First-principles data

Q: What does PBE give for tetragonal Ruddlesden-Popper Sr3Hf2O7 (I4/mmm)?
A: The direction-averaged hole mass m_h (harmonic mean) is 1.450 m_e.

Task: estimate the PBE+D3(BJ) result for CaMg3H8 (Immm).
Answer: direction-averaged hole mass m_h (harmonic mean) 0.816 m_e

Q: What does LDA give for Pb2ZrSnO6 (R3m) (pressure: 7.5 GPa)?
A: The direction-averaged hole mass m_h (harmonic mean) is 0.678 m_e.

Q: What does WC give for CsNaF2 (R-3m) (remark: doubtful)?
A: The direction-averaged hole mass m_h (harmonic mean) is 2.161 m_e.

Q: What does r²SCAN+D3(BJ) give for Mo4SSe7 (P3m1) (-1% equibiaxial strain in (0001))?
A: The direction-averaged hole mass m_h (harmonic mean) is 1.223 m_e, the ΔE vs. the undeformed cell is 3.179 meV atom⁻¹ and the ⟨σ_∥⟩ (tension positive) is -2.425 GPa.

Q: What does PBEsol give for AlAsO4 (P3121) (+3% equibiaxial strain in (0001))?
A: The direction-averaged hole mass m_h (harmonic mean) is 3.422 m_e, the ΔE vs. the undeformed cell is 3.632 meV atom⁻¹ and the ⟨σ_∥⟩ (tension positive) is 1.621 GPa.

Q: What does GLLB-SC give for Ga5AlN6 (P3m1)?
A: The direction-averaged hole mass m_h (harmonic mean) is 0.570 m_e.

Task: estimate the SCAN result for BaAl2TiO6 (P4/mmm) (in the SrAl2TiO6 lattice).
Answer: direction-averaged hole mass m_h (harmonic mean) 1.734 m_e

Task: estimate the PBE result for VCoSi (F-43m) (-3% biaxial strain in the (001) plane, other dimensions held).
Answer: direction-averaged hole mass m_h (harmonic mean) 0.641 m_e, ΔE vs. the undeformed cell 36.38 meV atom⁻¹ and ⟨σ_∥⟩ (tension positive) -15.70 GPa

Q: What does r2SCAN give for Ba3ZrPb2O9 (P-3m1) (remark: doubtful)?
A: The direction-averaged hole mass m_h (harmonic mean) is 0.829 m_e.

Q: What does PBE give for NaCdP (P63mc) (remark: doubtful: the gap is so narrow that the bands may be inverted)?
A: The direction-averaged hole mass m_h (harmonic mean) is 0.113 m_e.

Q: What does r2SCAN give for HgBe3S2Se2 (Pmm2) (+2% equibiaxial strain in (010))?
A: The direction-averaged hole mass m_h (harmonic mean) is 0.689 m_e, the ΔE vs. the undeformed cell is 7.292 meV atom⁻¹ and the ⟨σ_∥⟩ (tension positive) is 3.185 GPa.

Q: What does SCAN give for Sc5In2N7 (C2/m) (-2.25% equibiaxial strain in (001)) (remark: doubtful)?
A: The direction-averaged hole mass m_h (harmonic mean) is 0.513 m_e.

Q: What does PBE give for Ga3Al3P5As (Pmm2) (+1% strain applied along the [100] axis)?
A: The direction-averaged hole mass m_h (harmonic mean) is 0.264 m_e, the ΔE vs. the undeformed cell is 0.836 meV atom⁻¹ and the σ_uniaxial (tensile > 0) is 1.232 GPa.

Task: estimate the PBE result for YScAl2N4 (Pmm2) (-3% biaxial strain in the (001) plane, other dimensions held).
Answer: direction-averaged hole mass m_h (harmonic mean) 0.429 m_e, ΔE vs. the undeformed cell 32.12 meV atom⁻¹ and ⟨σ_∥⟩ (tension positive) -16.50 GPa

Task: estimate the PBE+D3(BJ) result for GaS (P63mc).
Answer: direction-averaged hole mass m_h (harmonic mean) 0.388 m_e

Task: estimate the GLLB-SC result for a sheet of InI (in-plane uniaxial ε = +1%, ⊥ shortest lattice translation, other dimensions kept constant) (remark: doubtful).
Answer: direction-averaged hole mass m_h (harmonic mean) 0.435 m_e

Task: estimate the r²SCAN+D4 result for rocksalt CaO (Fm-3m) (pressure: 0.5 GPa).
Answer: direction-averaged hole mass m_h (harmonic mean) 0.879 m_e

Q: What does LAK give for ZrPtS4 (P2/m) (-4.5% equibiaxial strain in (100))?
A: The direction-averaged hole mass m_h (harmonic mean) is 0.569 m_e.

Task: estimate the PBEsol result for ScAlN2 (R-3m) (+0.5% equibiaxial strain in (10-10)).
Answer: direction-averaged hole mass m_h (harmonic mean) 0.485 m_e, ΔE vs. the undeformed cell 0.701 meV atom⁻¹ and ⟨σ_∥⟩ (tension positive) 2.525 GPa

Task: estimate the PBE result for Li2GeO3 (Cmc21) (-0.5% equibiaxial strain in (010)) (remark: doubtful).
Answer: direction-averaged hole mass m_h (harmonic mean) 2.912 m_e

Q: What does rev-vdW-DF2 give for CdGeO2 (P4/nmm) (in the CdSnO2 lattice) (remark: doubtful)?
A: The direction-averaged hole mass m_h (harmonic mean) is 1.172 m_e.

Q: What does PBE give for Na2H2BiI (Pm) (remark: doubtful)?
A: The direction-averaged hole mass m_h (harmonic mean) is 0.686 m_e.

Q: What does r2SCAN give for InGa3AlP5 (R3m) (biaxially strained by +2.25% in the (0001) plane, cell otherwise fixed)?
A: The direction-averaged hole mass m_h (harmonic mean) is 0.273 m_e, the ΔE vs. the undeformed cell is 13.13 meV atom⁻¹ and the ⟨σ_∥⟩ (tension positive) is 4.160 GPa.

Task: estimate the TASK result for BaCaTi2O6 (Amm2) (biaxially strained by +2% in the (001) plane, cell otherwise fixed).
Answer: direction-averaged hole mass m_h (harmonic mean) 1.356 m_e

Task: estimate the PBEsol result for ZrTiO4 (P-4m2) (at 6 GPa) (remark: doubtful).
Answer: direction-averaged hole mass m_h (harmonic mean) 1.156 m_e

Task: estimate the AM05 result for La2YScO6 (P3m1).
Answer: direction-averaged hole mass m_h (harmonic mean) 3.950 m_e

Task: estimate the LDA result for defect chalcopyrite ZnGa2Se4 (I-4) (+3% biaxial strain in the (001) plane).
Answer: direction-averaged hole mass m_h (harmonic mean) 0.510 m_e, ΔE vs. the undeformed cell 7.745 meV atom⁻¹ and ⟨σ_∥⟩ (tension positive) 1.736 GPa

Task: estimate the PBE+D4 result for Sr2SeSO2 (Cc) (+2% equibiaxial strain in (001)) (remark: doubtful).
Answer: direction-averaged hole mass m_h (harmonic mean) 1.936 m_e

Q: What does PBE+D3(BJ) give for MgSn2ZnO4 (P4/nmm) (at 3 GPa)?
A: The direction-averaged hole mass m_h (harmonic mean) is 0.684 m_e.

Task: estimate the PBE result for LiInS2 (P3m1) (remark: doubtful).
Answer: direction-averaged hole mass m_h (harmonic mean) 0.878 m_e

Q: What does LDA give for WMoS3Te (P3m1)?
A: The direction-averaged hole mass m_h (harmonic mean) is 0.876 m_e.